First-principles data

VSi2 (P6222), O migration by the interstitial mechanism, in the fastest direction, within the (001) plane, under 1 bar of O2, as if the solution stayed dilute and no compound formed; r²SCAN+rVV10 + harmonic transition-state theory on rescaled r²SCAN geometries and vibrations (remark: not checked against measurements; a lower path may have been missed); common logarithm of the permeability coefficient in atoms per metre per second at 100 °C: 9.9; common logarithm of the permeability coefficient in atoms per metre per second at 400 °C: 13.1; common logarithm of the permeability coefficient in atoms per metre per second at 800 °C: 14.7
Re (P63/mmc), N migration by the interstitial mechanism, in the fastest direction, along [001], under 1 bar of N2, as if the solution stayed dilute and no compound formed; r²SCAN+rVV10 + harmonic transition-state theory on rescaled r²SCAN geometries and vibrations (remark: the same calculation in r2SCAN missed its lab check on diffusivities); common logarithm of the permeability coefficient in atoms per metre per second at 100 °C: -9.4; common logarithm of the permeability coefficient in atoms per metre per second at 400 °C: 3.3; common logarithm of the permeability coefficient in atoms per metre per second at 800 °C: 9.3
cubic CoSi (cobalt monosilicide) (#198), P_i diffusion, P replacing Si at rest, the Si atom kicked out, gas reference P2 at 1 bar, dilute, no compounds formed; RPBE + harmonic transition-state theory on rescaled r²SCAN geometries and vibrations (remark: not checked against measurements; one hop wasn't confirmed by a DFT saddle, so a barrier may be higher; reaching this path from the most stable site may cost more); common logarithm of the permeability coefficient in atoms per metre per second at 100 °C: -54.7; common logarithm of the permeability coefficient in atoms per metre per second at 400 °C: -22.7; common logarithm of the permeability coefficient in atoms per metre per second at 800 °C: -7.7
Ni3Si (Pm-3m), Ar migration by the interstitial mechanism, at rest Ar takes a site of Si and pushes that atom out, under 1 bar of Ar, as if the solution stayed dilute and no compound formed; r²SCAN + harmonic transition-state theory (remark: not checked against measurements; the lowest interstitial has a host atom off its site, which may take a high barrier to reach; in the undisturbed crystal it would dissolve less, bind to vacancies more strongly and perhaps move faster; the small cell strains the interstitial, raising its energy; the small cell strains the saddle, raising its energy; reaching this path from the most stable site may cost more); common logarithm of the permeability coefficient in atoms per metre per second at 100 °C: -154.5; common logarithm of the permeability coefficient in atoms per metre per second at 400 °C: -78.8; common logarithm of the permeability coefficient in atoms per metre per second at 800 °C: -43.7